First-principles data

NH$_4$TlGe$_2$Cl$_6$ (Pc) was studied in r2SCAN+rVV10, where its magnetic moment per atom equals 0.00 Bohr magnetons per atom. Within r2SCAN+rVV10, NaSnN (R3m) is found to have a density of 4.98 g/cm^3, a decomposition energy ΔE$_d$ (compound minus competing phases) of 13 meV/atom and a cohesive energy of 3.35 eV per atom. the Co-Ni-Ga compound CoNi$_2$Ga$_3$ (P$\bar{3}$m1) was studied in r2SCAN, where its formation energy per atom equals -0.30 eV per atom. Within r2SCAN, HfZr$_2$PS$_4$ (R$\bar{3}$m) is found to have a modulus of rigidity (G) of 22 GPa and a Young's modulus of elasticity of 54 GPa. MnFeCo4AlSi (P4/mmm) was studied in r2SCAN, where its calculated bandgap energy equals 0.00 eV. Within r2SCAN, Ba8Zr3Sb4O24 (Pm-3m) is found to have a mean atomic volume of 14.6 A^3/atom. KLiCu$_2$Si$_4$O$_{12}$ (C2/m) was studied in r2SCAN+U, where its formation energy per atom equals -2.36 eV per atom. the yttrium gold oxide YAuO$_3$ (Pbcm) was studied in r2SCAN, where its formation energy per atom equals -2.08 eV per atom. Within r2SCAN fit to orders, Ni$_8$OSe$_{15}$ (Cm) (transition: Curie) is found to have a Curie–Weiss temperature Θ$_{CW}$ from exchange parameters fitted to magnetic orderings of -734 K. Within r2SCAN, the (10$\bar{1}$) face of niobium triselenide (P2$_1$/m) is found to have a hydrogen adsorption energy calculated with the r²SCAN functional of 0.62 eV. the cesium zinc selenide Cs$_2$ZnSe$_2$ (C2/m) was studied in r2SCAN+rVV10, where its mean atomic volume equals 43.3 A^3/atom. Within r2SCAN, the (20$\bar{2}$1) face of strontium calcium arsenide Sr$_3$Ca$_2$As$_3$ (P6$_3$/mcm) is found to have a workfunction of 2.48 eV. Within HSE06, TlSrBr2Cl (Cmcm) is found to have a calculated smallest direct gap of 4.90 eV. Within r2SCAN+rVV10, CsRbNa$_2$ZrO$_4$ (Ima2) is found to have a magnetic moment per atom of 0.00 Bohr magnetons per atom. Within G₀W₀@r2SCAN, the potassium sodium gallium telluride KNa$_3$Ga$_4$Te$_8$ (P422) is found to have a calculated G0W0 band gap of 1.38 eV. Within HSE06, In4GeS4 (Pa-3) is found to have a calculated bandgap energy of 2.02 eV. strontium digermanide (Pnma) was studied in r2SCAN+rVV10, where its bulk modulus K equals 39 GPa. Within r2SCANh, In15NbMo8O48 (Cmm2) is found to have a density of 6.37 g/cm^3 and a decomposition energy ΔE$_d$ (compound minus competing phases) of 51 meV/atom. The (11$\bar{2}$0) face of tantalum iron germanide Ta$_2$Fe$_3$Ge$_2$ (R3m) (spin-paired calculation) was studied in r2SCAN, where its workfunction equals 4.46 eV. Within r2SCAN, the (011) face of Ti-Mn-Co compound TiMnCo (Cmcm) is found to have a workfunction of 3.77 eV. Within r2SCAN+rVV10, Na$_2$Si$_7$As$_6$ (C2/m) is found to have a mean atomic volume of 23.1 A^3/atom. Within r2SCAN, Mg2RuO4 (P4122) is found to have a magnetic moment per atom of 0.00 Bohr magnetons per atom. A neutral Sc monovacancy ($\mathrm{V_{Sc}}$) in scandium cobalt gallium silicide Sc$_9$Co$_4$Ga$_2$Si (P4/mmm) was studied in r2SCAN, where its vacancy-induced change in total magnetic moment equals 2.56 μB. Within r2SCAN+rVV10, the (10-10) surface of TaOI3 (P63/mcm) is found to have a surface energy per unit area of 0.10 J/m2.